First-principles data

VLiSe2 (#160), biaxially strained by +0.75% in the (0001) plane | DFT (PBEsol) | calculated energy band gap 0.47 eV
In3Se (#166) | HSEsol | calculated energy band gap 0.00 eV
HfZr6In (Amm2), -1.6% uniaxial strain along [001] | HSE12s | calculated energy band gap 0.00 eV
NbSn3S3Se5 (#156) | HSE06 hybrid DFT | calculated energy band gap 0.00 eV
AuUP2 (#139) | OFR2 | calculated energy band gap 0.00 eV
KHCl2 (#11) | mBJ | calculated energy band gap 7.76 eV
In2BiTe (P4/mmm) | optB86b-vdW | calculated energy band gap 0.00 eV
NbGeC2 (#156), biaxially strained by +1% in the (0001) plane | rev-vdW-DF2 | calculated energy band gap 0.00 eV
In5Pd (#123) | HSE06 hybrid DFT | calculated energy band gap 0.00 eV
ordered Sn2.5Si1.5Pb (#44), biaxially strained by +1% in the (001) plane | DFT (PBEsol) | calculated energy band gap 0.00 eV
Sc6MoO12 (R-3) | HSE06 hybrid DFT | calculated energy band gap 3.96 eV
Pd2F5 (C2/c) | HSE06 hybrid DFT | calculated energy band gap 0.00 eV